First-principles data

a free-standing (111) film of 2 cation layers cut from polar orthorhombic (Pca21) HfO2 (polar axis c, with 1 × (F⁻ added on the positive face and O replaced by F on the negative face) per 45 Å² cell) was studied in HSE06 on r2SCAN+rVV10 geometries (remark: not checked against measurements; the k-mesh can miss a band edge), where its ionisation energy EI on the P+ side equals 8.41 eV, its ionization energy of the negative polar surface equals 7.73 eV, its electron affinity of the positive polar surface equals 2.72 eV, its EA (negative polar face) equals 2.04 eV and its calculated band gap (counting any surface states) equals 5.69 eV.

Within r2SCAN+rVV10, a substrate-free Hf0.5Zr0.5O2 film 8 cation layers thick, cut parallel to the (011) plane of the monoclinic P21/c crystal (Hf/Zr in alternate layers, double-sided adsorption, 5 H2O per side, cell area 38 Å²) (remark: not checked against measurements; some molecules are loosely bound and turn easily; sensitive to the arrangement of H; the k-mesh can miss a band edge) is found to have a mean IE of the two faces of 5.87 eV, an average electron affinity (EA) of the top and bottom surfaces of 1.46 eV and a calculated band gap (counting any surface states) of 4.41 eV.

an isolated slab with 8 metal-atom layers built from bulk ferroelectric Pca21 ZrO2 in the (001) orientation (polar axis [001], substitutions of 2 F for one O, 2 per side per 27 Å², surfaces named by the polarization before relaxation) was studied in r2SCAN+rVV10 (remark: not checked against measurements; the film left that phase as it relaxed, and what it became depends on the search; the k-mesh can miss a band edge), where its ionisation energy EI on the P+ side equals 7.90 eV, its ionization energy of the negative polar surface equals 7.89 eV, its electron affinity of the positive polar surface equals 3.47 eV, its EA (negative polar face) equals 3.47 eV and its calculated band gap (counting any surface states) equals 4.42 eV.